Simulation summary

a-InGaZnO4 (cooling rate 270 K/ps), Ga atom (bonded to 5 O at 1.83 to 2.09 Å), defect-free, quenched sample 3 / DFT-r2SCAN (remark: such values missed their lab check; a learned potential made the glass) / quadrupole coupling C_Q of ⁷¹Ga: -17.6 MHz / field-gradient asymmetry η: 0.60
isolated slab with 5 metal-atom layers built from bulk P21/c HfO2 in the (-111) orientation, with 1 × (O replaced by 2 Cl) on each face per 44 Å² cell / r2SCAN+rVV10 (remark: not checked against measurements) / effective coordination number in cation layer 1 (counted from the surface, mean of both faces): 6.4 / effective coordination number in cation layer 2 (counted from the surface, mean of both faces): 6.8 / effective coordination number in cation layer 3 (counted from the surface, mean of both faces): 6.7
reaction Al(Cp)* → Al* + (Cp)* on Al-terminated θ-CuAl2(001) precovered with 10.9 Al per nm², 1.46 nm² cell / harmonic transition-state theory on rev-vdW-DF2 (remark: this method missed its lab check on clean surfaces' barriers) / log10 of the reaction probability per collision from the gas (300 °C): 0.0
wurtzite AlN with Sc on 27.1% of the cation sites, (0001) film at +1% biaxial strain, one quasi-random Al35Sc13N48 cell, single domain / r2SCAN+rVV10 (remark: not checked against measurements) / elastic constant C11: 317 GPa / elastic constant C12: 141 GPa / elastic constant C13: 129 GPa / elastic constant C33: 216 GPa / elastic constant C44: 111 GPa
splitting of chemisorbed SiF3 into adsorbed SiF2 and a fluorine adatom on Si-terminated Mo5Si3(110) / rev-vdW-DF2 (remark: this method missed its lab check) / activation barrier from the adsorbed reactant: 0.57 eV
zinc-blende aluminum phosphide (No. 216), interstitial silicon, charge +2, no free-carrier scattering, 1e20 defects/cm³ / r2SCAN + T-matrix and Boltzmann transport (remark: this method missed its lab check on dopants that give free carriers; the defect's scattering is probably a little low; rough, as an atom is too loosely held to be harmonic) / lattice thermal conductivity at 300 K (free paths limited by boundaries to 20 nm): 10.3 W/(m K) / lattice thermal conductivity at 300 K (free paths limited by boundaries to 100 nm): 19.6 W/(m K) / lattice thermal conductivity at 300 K (free paths limited by boundaries to 1000 nm): 29.2 W/(m K)
the gas-phase dissociation HfCl2(OiPr) → HfCl2 + OiPr / B2GP-PLYP-D3(BJ)//ωB97X-D3(BJ) (remark: not checked against measurements; spin-contaminated) / bond dissociation energy at 0 K: 5.49 eV
SiFI3 adsorbed on Ni/Si-terminated NiSi(111) / detailed balance with unit sticking on r2SCAN+rVV10//rev-vdW-DF2 (remark: the same calculation in rev-vdW-DF2 missed its lab check on binding energies) / log10 of the desorption rate constant in s⁻¹ (200 °C): 9.8 / log10 of the desorption rate constant in s⁻¹ (300 °C): 11.0 / log10 of the desorption rate constant in s⁻¹ (400 °C): 11.8
N-substituted SiGe (F-43m, Si-site dopant fraction 6.25%, dopant concentration 1.5×10²¹ cm⁻³), ordered alloy, periodic array of neutral dopants, at the undoped r2SCAN lattice, no spin-orbit coupling / HSE06 on r2SCAN geometries (remark: not checked against measurements; its carriers are neither clearly free nor bound) / band velocity relative to the undoped band's (corrected for the array's band folding, conduction band, at the level that one electron per dopant would reach): 0.87 / spectral weight kept by the unfolded band (conduction band, at the level that one electron per dopant would reach): 68 % / share of the band on N (conduction band, at the level that one electron per dopant would reach): 7.3 % / share of the band on the replaced atom before doping (conduction band, at the level that one electron per dopant would reach): 3.0 %
O vacancy with added S near the amorphous Al2O3/amorphous InGaZnO4 interface, 0.2 Å into the amorphous InGaZnO4 from interface 1 / DFT-r2SCAN (remark: one site in one model; a metastable level in HSE06; the glass itself may hold the carrier; the same calculation in HSE06 missed its lab check) / transition level above valence band of amorphous InGaZnO4 (+3/+2): 0.43 eV / transition level above valence band of amorphous InGaZnO4 (+1/0): 0.84 eV
densified SiO2 glass, reaction Si-O + H2O → Si-OH + H-O of one molecule with one Si-O bond, at one 1.63 Å bond picked as typical, with the attacked Si bonded to 4 O, and the leaving O to 2 Si at an angle of 131° to the bond / transition-state theory on r2SCAN+rVV10 (remark: not checked against measurements; the glass is a bond-switching model; other bonds change too; may be several orders of magnitude too high; the attacked bond doesn't fully break; no tunnelling or back reaction) / log10 of the rate per bond in s⁻¹ (in equilibrium with the gas at 1 bar, 25 °C): -21.9
Ga-Zn-O in the amorphous phase (Ga:Zn at. ratio 1:2), Zn atom (neighbours O at 1.93, 1.95, 2.01 and 2.10 Å; nearest metal Zn at 2.76 Å; 5.08 Å from the defect) at an O vacancy (charge +1; the missing O was bonded to 1 Ga and 3 Zn; nearest metals Ga at 1.9 Å, Zn at 2.2 Å, Zn at 2.3 Å, Zn at 2.5 Å and Zn at 3.5 Å) / LAK on r2SCAN geometries (remark: not checked against measurements; a learned potential made the glass; it may ionize in a larger cell; the isotropic part lacks core polarization; this form is never the stable one in HSE06) / isotropic ⁶⁷Zn hyperfine coupling: 23.5 MHz / principal ⁶⁷Zn hyperfine value (smallest in size): 22.4 MHz / principal ⁶⁷Zn hyperfine value (middle in size): 22.9 MHz / principal ⁶⁷Zn hyperfine value (largest in size): 25.4 MHz
Si(100)-(2×1) slab with one NH2 at the same end of every dimer in a row and one H at the opposite end, Cl atom (bonded to B; one of 3 alike) of intact adsorbed BCl3, coverage 0.85 per nm² / r2SCAN ΔSCF on r2SCAN+rVV10 geometries (remark: its lab check passed, but had no case like this) / core-level Cl 2p3/2 binding energy (from the vacuum level of the adsorbate-free surface, calibrated to one measured line): 203.46 eV
reaction MoO2I(g) + e⁻ → MoO2⁺(g) + I(g) + 2e⁻ / B2GP-PLYP-D3(BJ)//ωB97X-D3(BJ) (remark: not checked against measurements; spin-contaminated) / thermochemical threshold energy at 0 K: 11.99 eV
a free-standing (001) film of 4 cation layers cut from non-polar orthorhombic (Pbcn) Hf0.5Zr0.5O2, indexed on a 5.0 × 5.7 × 5.2 Å cell, Hf and Zr in alternate planes, bare / r2SCAN on r2SCAN+rVV10 geometries (remark: not checked against measurements) / surface energy (mean of both faces): 1.70 J/m² / energy relative to the bulk monoclinic (P21/c) phase: 857.0 meV per cation / energy of the crystal that it was cut from relative to the bulk monoclinic (P21/c) phase: 107.5 meV per cation / magnitude of the difference between its faces' vacuum levels: 0.00 eV
*CH3CH(CH3)CH3 → *CH3C(CH3)CH3 + *H over Ru(10-15) / r2SCAN+rVV10//rev-vdW-DF2 (remark: the same calculation in rev-vdW-DF2 missed its lab check) / activation barrier from the adsorbed reactant: 0.45 eV / energy of the transition state relative to the gas-phase reactant: -0.55 eV